HISS predicts that a Ga–C defect pair ($\mathrm{Ga_{Si}}$–$\mathrm{C_{i}}$) in Si (spin-polarized, total moment 0 μB at charge state +1 and 1 μB at charge state 0, not the lowest-energy structure but a metastable one at charge state 0) (remark: it has rearranged away from the named sites; this method missed its lab check) has an E(+1/0) - E$_{VBM}$ of 1.14 eV and an E$_{CBM}$ - E(+1/0) of 0.28 eV.

r2SCAN meta-GGA gives an O atom (bonded to 2 In and 1 Zn; 3.59 Å from the defect) at interstitial H (charge -1; as a hydroxyl; nearest metals In at 2.4 Å, In at 2.5 Å, Zn at 2.6 Å, Zn at 2.8 Å and Ga at 3.1 Å) in InGaZnO$_4$ in a low-density amorphous state at 5.24 g/cm³ (remark: not checked against measurements; a learned potential made the glass; metals trap two of the electrons, and in HSE06 such forms are almost never as stable as charge +1; includes a lasting rearrangement of the glass; without the cell's charged background, about 0.2 eV higher per unit of positive charge; with the core hole its sign may differ) an initial-state ΔBE(O 1s) vs. the O mean in the defect-free film of -0.58 eV and an O 1s binding energy shift without final-state effects, relative to the same atom in the absence of the defect of -0.17 eV.

dielectric-dependent range-separated hybrid r2SCAN predicts that an adatom of Ti on free-standing monolayer 2H-WTe2 (remark: the same atoms are lower as another defect; a charge is only barely stable; such values missed their lab check) has an E(+1/0) - E$_{VBM}$ of 0.11 eV, an E$_{CBM}$ - E(+1/0) of 1.79 eV and an ε(+1/0) vs. vacuum of -5.09 eV.

CCSD(T)//PBE0-D3(BJ) gives the gas-phase reaction SbMe2(NCO) → SbMe2 + NCO (remark: not checked against measurements) a BDE_298 of 340.4 kJ/mol.

HSE06 on r2SCAN+rVV10 geometries gives La/Ga co-doped CaTiO$_3$ perovskite (4 La replacing Ca and 4 Ga replacing Ti per 8 f.u.) (stress-free P1 structure, one SQS configuration) (remark: not checked against measurements) a calculated band gap E$_g$ of 4.23 eV.

transition-state theory on HSE06-D3(BJ)//r2SCAN+rVV10 gives tetrakis(dimethylamido)hafnium adsorbed on hydroxylated m-ZrO$_2$(-111) with 4.5 × 10¹⁴ bridging OH/cm² (A = 1.33 nm² per cell) (remark: not checked against measurements; includes a rearrangement of the surface) an Arrhenius activation energy E$_a$,des for desorption of the intact molecule, T = 250 °C of 3.03 eV, a common logarithm of k$_{des}$ in s⁻¹ for the molecularly adsorbed species leaving intact at 150 °C of -10.9, a common logarithm of k$_{des}$ in s⁻¹ for the molecularly adsorbed species leaving intact at 250 °C of -3.9, a common logarithm of k$_{des}$ in s⁻¹ for the molecularly adsorbed species leaving intact at 350 °C of 0.7 and a common logarithm of k$_{des}$ in s⁻¹ for the molecularly adsorbed species leaving intact at 450 °C of 4.1.

r2SCAN+rVV10 predicts that EtSH adsorbed on α-cristobalite SiO2(101) with 4.9 Si-CH3 per nm² (associative (non-dissociative) adsorption at 0.61 nm⁻²) has a slab deformation energy of 0.02 eV, a deformation energy of the adsorbate of 0.00 eV, an interaction energy of the deformed adsorbate and surface of -0.35 eV and an E$_c$^nl contribution to E$_{ads}$ of -0.21 eV.

LC-ωPBE-D3(BJ)/SMD//B3LYP-D4 predicts that the aqueous cleavage of the Hf-O bond of Hf(OH)3-OAl(OH)2(H2O) (a cluster model of doped or mixed HfO2) by acid hydrolysis with H3O⁺ (hydrolysis in 1 M etchant with 3 extra explicit solvent waters) (remark: this method missed its lab check; includes the metal's uptake of water; the metal may hold too few waters; forms with a further bridge, which can be much lower, were left out) has a ΔG of the reactant complex vs. separated reactants (25 °C) of -91.0 kJ/mol, a ΔG$_{TS}$ relative to the free reactants for Hf–O bond scission at 25 °C of -42.7 kJ/mol and a G$_{rel}$ of the product complex (25 °C, reference: infinitely separated reactants) of -76.1 kJ/mol.

r2SCAN+rVV10 predicts that a Cl atom (bonded to Al; accepting 2 H bonds from O; one of 3 alike) of intact adsorbed AlCl3 on hydroxyl-covered (0001) face of alpha-Al$_2$O$_3$ bearing 15.3 bridged OH groups per square nanometre (adsorbate coverage of 0.73 per nm²) has a bonded Cl–Al distance of 2.14 Å, a shortest H···acceptor distance among hydrogen bonds accepted from O of 2.37 Å and a vertical offset Δz from the highest non-H atom of the pre-adsorption surface of 2.8 Å.

HSE06 on r2SCAN+rVV10 geometries gives layered hexagonal AlN doped with 4.17 cat% B, held flat (zero stress, one Al$_{46}$B$_2$N$_{48}$ special quasirandom structure (SQS)) (remark: not checked against measurements) a VBM position with the wurtzite VBM as zero, anion-aligned of 1.33 eV and a LUMO level relative to the wurtzite phase's LUMO, aligned at the anions of 0.11 eV.

r2SCAN+rVV10 gives polar orthorhombic (Pca21) HfO$_2$ with Y on 6.25% of the cation sites and Ta on 6.25% of the cation sites (coherently strained (001) film, -2% biaxial, disorder represented by one Hf$_{28}$Y$_2$Ta$_2$O$_{64}$ quasirandom cell, single ferroelectric domain, 1-axis long, 3-axis parallel to the fluorite-referenced polarization) (remark: not checked against measurements) a substrate-clamped piezoelectric constant d$_{33}$,f in the out-of-plane direction of -1.98 pm/V.

r2SCAN-D4/SMD//B3LYP-D4 gives the aqueous cleavage of the Si-Si bond of SiH(NH2)2-SiH3 (a cluster model of silicon-rich nitride) by HF2⁻ (3 further explicit waters, etchant at 1 mol/L, associative path) (remark: this method missed its lab check; probably overstates the barrier, as another protonated group would leave first) a maximum Gibbs energy rise from the reactants or any minimum to a later transition state at 25 °C of 55.8 kJ/mol and a log₁₀(k$_{TST}$/s⁻¹) per bond (25 °C, [etchant] = 1 M) of 3.0.

HSE06 + Boltzmann transport with a constant mean free path predicts that palladosilicide (Pd$_2$Si) (after r2SCAN structural relaxation) (remark: the same calculation in r2SCAN missed its lab check; the mean Hall coefficient's sign depends on the scattering that is assumed) has an ordinary R$_H$ (B ∥ a, B → 0, 295 K) of 5.74 ×10⁻¹⁰ m³/C, a low-field ordinary Hall coefficient R$_H$ at 295 K for B ∥ c of -5.40 ×10⁻¹⁰ m³/C and an orientationally averaged weak-field ordinary Hall coefficient at 295 K of 2.02 ×10⁻¹⁰ m³/C.

PBE0-D3(BJ) predicts that the gas-phase reaction Ru(CO)4(NH3) → Ru(CO)3(NH3) + CO (remark: this method missed its lab check) has a BDE_298 of 123.9 kJ/mol and a ΔrS(298 K, 1 bar) of 162 J/(mol K).

RPBE predicts that a substitutional Ru impurity (RuAu) in Au (remark: the same calculation in PBEsol missed its lab check) has a relaxation volume ΔV$_{rel}$ of -4.4 Å3, a rate of change of formation energy with (111) in-plane biaxial tensile strain of 19 meV/% and a formation energy change per unit tensile strain under [100] uniaxial stress of 3 meV/%.

scalar-relativistic r2SCAN gives an isolated system of one neutral calcium atom and one neutral copper atom (sign convention: + for a positive Cu end, state: lowest found) a dipole moment at a separation of 1.1 Å of -5.73 D, a dipole moment at a separation of 1.2 Å of -5.93 D, a dipole moment at a separation of 1.3 Å of -6.00 D, a dipole moment at a separation of 1.4 Å of -6.02 D, a dipole moment at a separation of 1.5 Å of -6.05 D and a dipole moment at a separation of 1.6 Å of -0.61 D.